DFT results

We ran RPBE//rev-vdW-DF2 on SiHCl3* on Mo(111) (remark: the same calculation in rev-vdW-DF2 missed its lab check; some starts fell apart, so it may be short-lived) and found that its adsorption energy (negative if bound) is 0.19 eV and its formation energy (against HCl(g), SiH4(g) and H2(g)) is -1.95 eV.
When β-phase Si3N4(10-10) with 4.5 NH2 and 4.5 NH per square nanometre and SiCl4 adsorbed on it (intact molecule, surface coverage 0.76 nm^-2) is calculated with RPBE-D3//r²SCAN+rVV10 (remark: not checked against measurements), the adsorption energy (negative if bound) is -0.67 eV.
When bis(N,N'-diisopropylacetamidinato)manganese adsorbed on α-cristobalite SiO2(101) with 4.9 single silanols per nm² (coverage 0.61 per nm², intact) is calculated with r²SCAN+rVV10 (remark: this method missed its lab check; at best metastable, as a reacted form is lower in r2SCAN+rVV10), the adsorption energy (negative if bound) is -1.18 eV.
When HBr on fluorinated wurtzite ZnO(10-10), surface F density 11.9 × 10¹⁴ cm⁻² (intact molecule, surface coverage 0.75 nm^-2) is calculated with rev-vdW-DF2//r²SCAN+rVV10 (remark: not checked against measurements; the surface is metastable, as it has a lower form; at best metastable, as a reacted form is lower in r2SCAN+rVV10), the adsorption energy (negative if bound) is -0.30 eV.
When GaCl3 adsorption on Si(100)-2×1 with a single Cl on each atom of every dimer (intact molecule, surface coverage 0.85 nm^-2) is calculated with rev-vdW-DF2//r²SCAN+rVV10 (remark: not checked against measurements; counts from the monomer, though the vapour can be largely dimers), the adsorption energy (negative if bound) is -0.34 eV.
When MoH2Cp2 adsorbed on Si-terminated tetragonal MoSi2(112) is calculated with RPBE//rev-vdW-DF2 (remark: the same calculation in rev-vdW-DF2 missed its lab check; some starts fell apart, so it may be short-lived), the adsorption energy (negative if bound) is -0.10 eV and the formation energy (against Mo(s), CH4(g) and H2(g)) is 13.02 eV.
When benzene adsorbed on hydroxylated α-Al2O3(0001), with 15.3 bridging OH per nm² (coverage 0.73 per nm², intact) is calculated with HSE06-D3//r²SCAN+rVV10 (remark: not checked against measurements), the adsorption energy (negative if bound) is -0.56 eV.
We ran rev-vdW-DF2//r²SCAN+rVV10 on SF6 on bare C-type (bixbyite) Y2O3(111) (intact molecule, surface coverage 0.52 nm^-2) (remark: not checked against measurements; at best metastable, as a reacted form is lower in r2SCAN+rVV10) and found that its adsorption energy (negative if bound) is -0.35 eV.
We ran HSE06-D3//r²SCAN+rVV10 on SiMe2(NMe2)2 adsorbed on hydroxylated monoclinic HfO2(-111), with 2.3 terminal OH, 2.3 bridging OH and 2.3 H2O per nm² (intact molecule, surface coverage 0.76 nm^-2) (remark: not checked against measurements) and found that its adsorption energy (negative if bound) is -0.98 eV.
We ran rev-vdW-DF2 on CH2CHCCH adsorbed on Al-terminated θ-CuAl2(001) (remark: this method missed its lab check) and found that its adsorption energy (negative if bound) is -2.65 eV and its formation energy (against CH4(g) and H2(g)) is 4.25 eV.
When SiMeCl3 adsorbed on bare Cu(111) (intact molecule, surface coverage 1.14 nm^-2) is calculated with vdW-DF2 (remark: the same calculation in r2SCAN+rVV10 missed its lab check; at best metastable, as a reacted form is lower in r2SCAN+rVV10), the adsorption energy (negative if bound) is -0.38 eV.
We ran rev-vdW-DF2 on PH3/Ni(111), clean surface (intact molecule, surface coverage 1.20 nm^-2) (remark: the same calculation in r2SCAN+rVV10 missed its lab check; at best metastable, as a reacted form is lower in r2SCAN+rVV10) and found that its adsorption energy (negative if bound) is -1.48 eV.